DFT results

LiSr2BiSe [P4/nmm] / DFT (r2SCAN) / energy of formation -1.51 eV per atom
F9Sn2Ta [P213, no. 198] / hybrid DFT (HSE06) / theoretical least direct gap 4.60 eV
F6MgO6Rb4W2 [R-3m, no. 166] / derived from HSE06, and from the study of self-trapping (r²SCAN, with the carrier's self-interaction removed), with any spin-orbit correction / theoretical band gap, with any spin-orbit shift, less the depth of the self-trapped electron's level 3.43 eV
AlTaO4 (aluminium tantalate) [I41md, no. 109] / r²SCAN+rVV10, averaged at 300 K / mean hole mass 1.76 mₑ